Crystal, Space group, Theory, Enthalpy of formation [eV per atom]
Rb2Ba4Nb11O22, I4/mmm, DFT-r2SCAN, -2.78
SnIr8Si13S11, P1, DFT-r2SCAN, -0.62
Li6Si2O7, R-3, DFT-r2SCAN, -2.51
CuBe2, Fd-3m, DFT-r2SCAN, -0.15
PbV2O7, P-31c, r2SCAN+U, -1.93
AgCu2SbS4, I-42m, r2SCAN+rVV10, -0.26
Ba23AgW7TcO48, I4mm, r2SCANh, -2.78
Y2Pd, I4/mmm, DFT-r2SCAN, -0.56
La2CoMnO6, P21/c, DFT-HSE06, -2.69
AlTi3O8, P2/m, r2SCAN+U, -3.09
K2Br, P63/mmc, DFT-r2SCAN, -1.25
WTeO6, R-3, DFT-r2SCAN, -1.62
BiFeO4, Pmc21, r2SCAN+U, -1.19
KTaSi2O7, P4bm, DFT-r2SCAN, -3.01
Ga3GeS4, P3m1, DFT-r2SCAN, -0.51
Cs2Ge2SiO7, P-1, r2SCAN+rVV10, -2.24
PbNiV2O8, C2/m, r2SCAN+U, -1.85
Ir8B8I, C2/m, DFT-r2SCAN, -0.19
KSc4As2Te3, P63/mmc, DFT-r2SCAN, -1.50
Li2Ti9N12, C2/m, DFT-PBEsol, -1.55
Li4Pr2BeSiO8, P-42m, DFT-r2SCAN, -2.85
Tl2CdO2, P63mc, DFT-r2SCAN, -0.89
Li3YSb2, P-3m1, r2SCAN+rVV10, -0.97
Ba4As2Se, I-42d, DFT-r2SCAN, -1.67